Calculated properties

LAK on r2SCAN geometries gives an O atom (bonded to 3 In and 1 Ga; 3.99 Å from the defect) at an O vacancy holding one H (charge +1; as H on metal; the missing O was bonded to 3 In and 1 Ga; nearest metals Ga at 1.9 Å, In at 2.2 Å, In at 2.4 Å, In at 2.5 Å and Ga at 3.4 Å) in a-In–Ga–Zn–O with cation ratio In:Ga:Zn = 2:1:2 (remark: such values missed their lab check; a learned potential made the glass) a NQCC C_Q for ¹⁷O of -4.29 MHz.
HSE06 on r2SCAN geometries gives an O atom (bonded to 2 Ga and 1 Zn; 3.83 Å from the defect) at interstitial H (charge -1; as a hydroxyl; nearest metals Ga at 2.5 Å, Ga at 2.5 Å, Zn at 2.9 Å, Ga at 3.0 Å and Ga at 3.2 Å) in amorphous Ga-Zn oxide (Ga:Zn = 2:1) (remark: such values missed their lab check; a learned potential made the glass; metals trap two of the electrons, and in HSE06 such forms are almost never as stable as charge +1; includes a lasting rearrangement of the glass) a NQCC C_Q for ¹⁷O of 5.04 MHz.
LAK on r2SCAN geometries predicts that an O atom (bonded to 3 Ga; 2.56 Å from the defect) at interstitial H (charge -1; as H on metal; nearest metals Ga at 1.5 Å, Zn at 2.6 Å, Ga at 3.0 Å, Ga at 3.0 Å and Ga at 3.1 Å) in a-In–Ga–Zn–O with cation ratio In:Ga:Zn = 1:3:2 (remark: such values missed their lab check; a learned potential made the glass; usually not the lowest form at this charge) has a NQCC C_Q for ¹⁷O of 4.61 MHz.
HSE06 on r2SCAN geometries gives an O atom (bonded to 3 In and 1 Zn; 3.65 Å from the defect) at an O vacancy holding one H (charge -1; as H on metal; the missing O was bonded to 3 In and 1 Ga; nearest metals In at 1.6 Å, In at 1.7 Å, In at 2.5 Å, In at 3.3 Å and In at 3.4 Å) in a-In–Ga–Zn–O with cation ratio In:Ga:Zn = 4:1:1 (remark: such values missed their lab check; a learned potential made the glass; it may ionize in a larger cell; metals trap two of the electrons, and in HSE06 such forms are almost never as stable as charge +1) a NQCC C_Q for ¹⁷O of 2.69 MHz.